We ran HSE06-D3(BJ)//r²SCAN+rVV10 on the etch step (*O)3Si(NH2) + HF(g) → (*O)2SiF(NH2) + *OH (HF breaking the Si-O back bond) on hydroxylated α-cristobalite SiO2(101) (4.9 OH/nm², single silanols) (1.63 nm² surface cell) (remark: r2SCAN+rVV10 missed its lab check on barriers; a higher saddle may lie on the way) and found that its reaction barrier measured from the adsorbed initial state is 1.55 eV, its barrier height relative to the separated reactants is 0.74 eV and its Ea,rev is 0.44 eV.
We ran rev-vdW-DF2//r²SCAN+rVV10 on the reaction H2O(g) → OH* + H* (dissociative adsorption) at two neighbouring top atoms (bare Si and bare Si) on H/Si(111) surface, H-covered everywhere but the reaction site (1.15 nm² surface cell) (remark: r2SCAN+rVV10 missed its lab check on barriers; a lower path may exist) and found that its activation energy with respect to the adsorbed reactant is 0.04 eV, its transition state energy with respect to the isolated reactants is -0.88 eV and its Ea,rev is 1.99 eV.